Simulation summary

| compound | symmetry | system | functional | remark | result |
|---|---|---|---|---|---|
| ordered GaTe₀.₅Se₀.₃₇₅S₀.₁₂₅ | P3m1, #156 | neutral S-on-Te antisite (S(Te)) (site 3 of 4), 48 atoms per supercell | HSE06@PBE | - | theoretical widest band gap in the vicinity of the Fermi level 0.846 eV; theoretical ε(lowest unoccupied) − ε(highest occupied) 0.846 eV |
| V3Co2NiSi3 | P3m1 | Zn substituting for Ni, 1 in 4 | DFT-PBE | - | mean density of states in a window of roughly ±0.4 eV centred on EF 0.558 states/eV per atom; spin polarisation of the electronic states near the Fermi level 19.13 %; total spin moment ms of the cell 5.774 μ_B; largest atomic spin magnetic moment 0.998 μ_B |
| AlGa₂As₃ (112̄0) | P3m1, #156 | 10.0 Å slab | r2SCAN+D3(BJ) | doubtful: it includes the strain energy of another functional's geometry | surface energy 0.92 J m⁻² |
| paraguanajuatite (bismuth triselenide) | - | nanosheet, 2 layers thick | MACE-MPA-0+D3(BJ) (machine-learned potential) | - | cleaving energy 0.37 J m⁻² |
| Mo5B2Si | Fmmm | Ga substituting for Si, 1 in 4 | DFT-PBEsol | - | mean density of states in a window of roughly ±0.4 eV centred on EF 0.606 states/eV per atom |
| TiMoN2 | P-6m2 | (11-20) surface, 8.5 Å film | DFT-PBEsol | - | work function Φ 4.09 eV |
| Pb3C2Ge | P3m1 | (11-20) surface, 6.0 Å film | DFT-PBE | - | theoretical smallest valence-to-conduction band gap at the same k-point 0.373 eV |
| SnCSi₆ | R3m, #160 | substitutional Sb on the Sn site (Sb(Sn)), sublattice concentration 1/4 | optB86b-vdW | doubtful: it includes the strain energy of another functional's geometry | substitution energy E_sub 0.30 eV |
| Ti2CGe MAX phase | P63/mmc | - | DFT-PBE | - | mean density of states in a window of roughly ±0.4 eV centred on EF 0.425 states/eV per atom |
| LiCuCl₂ | P3m1, #156 | - | DFT-PBE | - | Hill shear modulus 9.96 GPa; modulus of elasticity (Hill average) 27.20 GPa; second-order elastic constant C11 49.72 GPa; second-order elastic constant C12 30.23 GPa; second-order elastic constant C13 22.94 GPa; second-order elastic constant C33 53.46 GPa |
| ordered Ge₀.₅Si₀.₅O₂ | C222₁, #20 | - | DFT (LDA) | - | theoretical smallest valence-to-conduction band gap at the same k-point 4.333 eV |
| GeSb₂Te₄ (GST-124) | R3m, #160 | nanosheet, layer count 1 | rev-vdW-DF2 | doubtful | valence band maximum below the vacuum level 5.30 eV |